DFT results

| crystal | case | method | remark | shortest Si–O bond [Å] | longest Si–O bond length [Å] | substrate–adsorbate bond distance d(Si–Cl) [Å] |
|---|---|---|---|---|---|---|
| dried a-SiO2 with strained, exposed Si atoms and 1.4 free OH groups per nm² | surface Si atom (bonded to 3 O, and to Cl of the adsorbate; 1.2 Å below the adsorbate-free surface's top heavy atom) beside reacted AlCl3 (split into AlCl2 (on O) and Cl (on Si)), areal coverage of 0.69 per square nanometer | r2SCAN+rVV10 | one small patch, and a learned potential made the glass; the surface is metastable, as it has a lower form; other products may be lower | 1.62 | 1.65 | 2.02 |